Computed values

compound & case & functional & remark & result \\
\hline
H-passivated Si0.5Ge0.5(100)-2×1 (one H on every dimer atom) after an uptake of 2.4 HF/nm² & recoil ejection of H from the surface, kick along the outward normal to the H atom, which has 1 H-Ge bond to the surface and lies 1.66 Å below the highest atom, 1.22 nm² cell at 0 K & r2SCAN molecular dynamics & not checked against measurements & estimated outward translational energy of the desorbed H atom after a recoil of 3.349 eV 0.09 eV; estimated outward translational energy of the desorbed H atom after a recoil of 4.763 eV 1.53 eV \\
H-passivated Si(110) (initially one H per top-layer Si) with HF added at a coverage of 2.4 nm⁻² & recoil ejection of H from the surface, kick along the outward normal to the H atom, which has 1 H-Si bond to the surface and lies 0.70 Å below the highest atom, 1.25 nm² cell at 0 K & r2SCAN molecular dynamics & not checked against measurements & estimated outward translational energy of the desorbed H atom after a recoil of 3.897 eV 0.11 eV; estimated outward translational energy of the desorbed H atom after a recoil of 5.397 eV 1.67 eV \\